First-principles data

DFT (r2SCAN) run on MoTa2Ti in No. 123 finished: energy of formation = -0.06 eV per atom
DFT (r2SCAN) run on AgO24P6Sn4 in No. 2 finished: site moments (Ag) = 0.42 μB
DFT (r2SCAN) run on AlCuTa in No. 38 finished: absorption of a small sphere in water (400 to 700 nm) = 16 μm²/μm³, absorption of a small sphere in water (700 to 1350 nm) = 4.1 μm²/μm³
DFT (r2SCAN) run on CuSiTb in No. 194 finished: shear modulus = 61.0 GPa, Young's modulus = 152 GPa, Poisson ratio = 0.25, density = 7.43 g/cm³, hydrostatic bulk modulus = 97.8 GPa, universal anisotropy index = 0.73
DFT (r2SCAN) run on Ca2Zn4AlSi3 in P-4m2 finished: interband ε2 (0.5 eV) = 18, interband ε2 (0.75 eV) = 18, interband ε2 (1 eV) = 16, interband ε2 (1.25 eV) = 12, interband ε2 (1.5 eV) = 10, interband ε2 (2 eV) = 18
r²SCAN+rVV10 run on GeRb2SeTe2 in No. 12 finished: electrons per atom (filled shells, Rb 4p) = 6.0, band centre from the valence band top (filled shells, Rb 4p) = -10.76 eV, electrons per atom (filled shells, Ge 4s) = 1.3, band centre from the valence band top (filled shells, Ge 4s) = -9.07 eV, electrons per atom (filled shells, Ge 4p) = 2.4, electrons per atom (filled shells, Te 5s) = 1.8
r²SCAN+rVV10 run on Ba2MgAs2 in Cmc21 finished: energy of formation = -1.27 eV per atom
r²SCAN+U run on HfMnO6Sr2 in No. 123 finished: net moment = 0.00 μB per atom
DFT (r2SCAN) run on Au4Sn2Y in No. 166 finished: electrons per atom (filled shells, Sn 5p) = 3.0, band centre from the Fermi level (filled shells, Sn 5p) = -3.64 eV
DFT (r2SCAN) run on F6HgPbRb2 in No. 225 finished: electron density of states mass = 1.5 m_e, effective density of conduction states at 300 K = 4.4e+19 per cm³, distance to the next conduction band = 3.12 eV, hole mass = 0.75 m_e, hole density of states mass = 2.2 m_e, effective density of valence states at 300 K = 8.3e+19 per cm³
DFT (r2SCAN) run on Sm3Pt7Sb4 in C2/m (remark: 4f levels left out) finished: theoretical band gap with spin-orbit coupling = 0.00 eV
DFT (r2SCAN) run on Co5Ga4Mg in No. 123 (remark: metallic, and in good metals electrons carry most of the heat) finished: bulk over shear modulus = 1.43, longitudinal sound speed = 5.55 km/s, transverse sound speed = 3.34 km/s, mean sound speed = 3.69 km/s, Debye temperature = 478 K, minimum lattice thermal conductivity = 1.3 W/(m K)
DFT (r2SCAN) run on CaGaRu in No. 129 finished: mean Bader charge (Ca) = 1.33 e, mean Bader charge (Ru) = -0.94 e, mean Bader charge (Ga) = -0.38 e
hybrid DFT (HSE06) run on C6H5ClN6 in No. 7 finished: theoretical least direct gap = 4.38 eV, theoretical band gap with spin-orbit coupling = 4.10 eV
DFT (r2SCAN) run on CrFeV2 in No. 123 finished: interband ε2 (3 eV) = 25, interband ε2 (5 eV) = 11
r²SCAN+U run on Ca2BiNiO6 in P21/m finished: net moment = 0.10 μB per atom
r²SCAN shifted to the HSE06 gap run on Cs2BaTa2O7 in I4/mmm finished: refractive index at 589 nm (across c) = 2.03, refractive index at 589 nm (along c) = 2.07
DFT (r2SCAN) run on MnPt3 in No. 139 finished: elastic constant (C11) = 307 GPa, elastic constant (C12) = 183 GPa, elastic constant (C13) = 179 GPa, elastic constant (C33) = 314 GPa, elastic constant (C44) = 111 GPa, elastic constant (C66) = 107 GPa
DFT (r2SCAN) run on Sc2ZnGa2 in C2/m finished: elastic constant (C46) = 3.5 GPa
DFT (r2SCAN) run on Sc6SbS5 in C2/m finished: states at Fermi level with spin-orbit coupling = 0.48 per eV per atom
r²SCAN+U shifted to the HSE06 gap run on manganese(II) carbonate in No. 62 finished: onset of direct absorption at 1 per μm = 5.52 eV, theoretical onset above band gap = 0.11 eV, onset of direct absorption at 10 per μm = 5.83 eV, direct absorption at 589 nm = 0.00 per μm, efficiency of an ideal solar cell 0.5 μm thick by direct absorption = 0.0 %
DFT (r2SCAN) run on CeIr2 in Fd-3m finished: plasma frequency = 2.81 eV, rms Fermi velocity = 2.04 ×10⁵ m/s, resistivity times mean free path = 13.8 ×10⁻¹⁶ Ω m², spin polarisation of current = -9 %
DFT (r2SCAN) run on AgIn3PdPtY3 in No. 174 finished: interband ε2 (3 eV) = 15, interband ε2 (5 eV) = 6.1
DFT (r2SCAN) run on Ga5Ir6Mn in No. 65 finished: sizes of spin moments (with spin-orbit coupling, Mn) = 3.92 μB, sizes of spin moments (with spin-orbit coupling, Ir) = 0.13 μB, net spin moment (with spin-orbit coupling) = 4.72 μB per formula unit